DFT results

alpha-aluminum(III) oxide, Hf atom occupying an Al lattice site next to a Ca atom occupying an Al lattice site (Hf_Al–Ca_Al), charge -1, spin 1/2, about C3 symmetry, nucleus: Ca with 6 O at 2.09 to 2.29 Å, part of the defect, 2.83 Å from the atom with the most spin / PBEsol on HSE06 geometries (remark: the isotropic part lacks core polarization) / ⁴³Ca Fermi contact coupling: -7.50 MHz / anisotropic ⁴³Ca hyperfine constant b (A∥ = a + 2b): -0.70 MHz
wurtzite aluminium nitride, H interstitial next to a Ca atom occupying an Al lattice site (H_i–Ca_Al), charge -1, spin 1/2, about Cs symmetry, nucleus: Ca with 4 N at 2.19 to 2.24 Å and 1 H at 2.27 Å, part of the defect, 2.27 Å from the atom with the most spin / hybrid DFT (HSE06) (remark: this charge is never the stable one; the isotropic part lacks core polarization) / ⁴³Ca Fermi contact coupling: 3.14 MHz / anisotropic ⁴³Ca hyperfine constant b (A∥ = a + 2b): 0.04 MHz
beta-gallium sesquioxide (#12), Ca atom occupying a Ga lattice site next to a Be atom occupying a Ga lattice site (Ca_Ga–Be_Ga), charge -1, spin 1/2, on the Ga site with 4 O at a mean 1.84 Å and the Ga site with 6 O at a mean 2.00 Å, about C1 symmetry, nucleus: Ca with 6 O at 2.15 to 2.35 Å, part of the defect, 2.33 Å from the atom with the most spin / DD-PBE0 on HSE06 geometries (remark: the isotropic part lacks core polarization) / ⁴³Ca Fermi contact coupling: 2.25 MHz / anisotropic ⁴³Ca hyperfine constant b (A∥ = a + 2b): -0.33 MHz